DFT results

ordered MgSe0.25Te0.75 (space group No. 160), Bi dopant on a Se site, site fraction 1/4; DFT-HSE06 (remark: doubtful: it includes the strain energy of another functional's geometry); substitution energy 3.34 eV